Compound & Symmetry & Case & Functional & Remark & Result \\
\hline
Hf2S & P63/mmc & -2.4% isotropic strain within the (0001) plane & AM05 & - & density of states within about 0.2 eV of the Fermi energy 0.476 states/eV per atom \\
ReMoSe4 & - & sheet, both in-plane lattice constants changed by -1% & PBEsol & - & density of states within about 0.2 eV of the Fermi energy 0.397 states/eV per atom; strain energy 2.355 meV atom⁻¹; mean normal membrane stress (tension positive) -1.257 N/m \\
ZnPb2Te3 & I4/mmm & - & PBEsol & doubtful & density of states within about 0.2 eV of the Fermi energy 0.089 states/eV per atom \\
FeMn3Ge4 & R3 & at 4 gigapascals & LAK & - & density of states within about 0.2 eV of the Fermi energy 0.429 states/eV per atom; spin polarization around the Fermi energy -6.36 %; largest on-site spin moment 2.793 μB \\
Al5Ta3 & P4/mmm & - & PW91 & doubtful & density of states within about 0.2 eV of the Fermi energy 0.417 states/eV per atom \\
Sn2ZnNa6 & C2/m & - & LDA & - & density of states within about 0.2 eV of the Fermi energy 0.105 states/eV per atom \\
Ag3Cu3AlSn & Pm & +3.6% biaxial strain in the (001) plane, other dimensions held & PBE & - & density of states within about 0.2 eV of the Fermi energy 0.295 states/eV per atom \\
HfN & Fm-3m & on the lattice of NbN & RPBE & - & density of states within about 0.2 eV of the Fermi energy 0.288 states/eV per atom \\
L12 Pd3Sc & - & - & PBEsol & - & density of states within about 0.2 eV of the Fermi energy 0.666 states/eV per atom; mean magnitude of the group velocity on the Fermi surface 3.624 10⁵ m/s \\
SnZnSeTe & R3m & - & PBEsol & - & density of states within about 0.2 eV of the Fermi energy 0.255 states/eV per atom; mean magnitude of the group velocity on the Fermi surface 6.568 10⁵ m/s \\
Zr5C2P3 & R-3m & - & LAK & - & density of states within about 0.2 eV of the Fermi energy 0.240 states/eV per atom \\
LaSe & Fm-3m & in the LaS lattice & LDA & - & density of states within about 0.2 eV of the Fermi energy 0.527 states/eV per atom; mean magnitude of the group velocity on the Fermi surface 7.519 10⁵ m/s \\
SnSi3CGe3 & Pmm2 & (001) biaxial strain, ε_∥ = -3.6%, ε_⊥ = 0 & GFN1-xTB (tight binding) & - & density of states within about 0.2 eV of the Fermi energy 0.141 states/eV per atom; strain energy 36.56 meV atom⁻¹; half-trace of the in-plane stress tensor (compression negative) -8.733 GPa \\
Ga2CrSc & Pmmm & in the ScNbGa2 lattice & SCAN & - & density of states within about 0.2 eV of the Fermi energy 0.591 states/eV per atom; mean magnitude of the group velocity on the Fermi surface 3.743 10⁵ m/s; spin polarization around the Fermi energy 11.28 %; largest on-site spin moment 3.485 μB \\
Nb2CS2 & - & sheet, +3% uniaxial strain along a shortest lattice vector & PBE & - & density of states within about 0.2 eV of the Fermi energy 0.293 states/eV per atom \\
Pd3Ni3GeSi2 & P-6 & at 8 GPa & LDA & - & density of states within about 0.2 eV of the Fermi energy 0.236 states/eV per atom \\
Zr2Hf2C3P & R-3m & - & r2SCAN & - & density of states within about 0.2 eV of the Fermi energy 0.142 states/eV per atom \\
ReFeAs & P-62m & - & AM05 & - & density of states within about 0.2 eV of the Fermi energy 0.745 states/eV per atom; spin polarization around the Fermi energy 18.61 %; largest on-site spin moment 0.302 μB \\
Cu2AuAsS4 & P-42m & - & PW91 & - & density of states within about 0.2 eV of the Fermi energy 0.535 states/eV per atom \\
orthorhombic CuSrO2 & - & - & PBE & - & density of states within about 0.2 eV of the Fermi energy 0.170 states/eV per atom \\
hcp Cd & P63/mmc & - & RPBE & - & density of states within about 0.2 eV of the Fermi energy 0.311 states/eV per atom; mean magnitude of the group velocity on the Fermi surface 11.60 10⁵ m/s; intraband plasma frequency ω_p (isotropic average) 7.928 eV; unscreened plasma energy in the basal plane 7.950 eV; unscreened plasma frequency along c 7.883 eV; mean ρ_0 × λ over crystal directions 10.83 10⁻¹⁶ Ω m² \\
ZnPdMg4 & C2/m & uniaxially strained by +1% along [010] & LDA & - & density of states within about 0.2 eV of the Fermi energy 0.281 states/eV per atom \\
MoTiS4 & Pm & in the WMoS4 lattice & PBE+D3(BJ) & - & density of states within about 0.2 eV of the Fermi energy 0.553 states/eV per atom \\
beta-brass (CuZn) & Pm-3m & - & PBEsol & - & density of states within about 0.2 eV of the Fermi energy 0.245 states/eV per atom; mean magnitude of the group velocity on the Fermi surface 13.48 10⁵ m/s \\